First-principles data

Crystal & Space group & Case & Functional & Remark & Apparent carrier density from the size of the mean Hall coefficient at 295 K [×10²² cm⁻³] & Hall mobility at 295 K per nm of mean free path [cm²/(V s)] \\
\hline
hexagonal SnPdSc & P-62c, hexagonal & r2SCAN lattice parameters and atomic positions & r²SCAN + SOC + Boltzmann transport with a constant mean free path & the same calculation in r2SCAN missed its lab check; so anisotropic that a polycrystal's value can lie far from the mean & 2.72 & 0.541 \\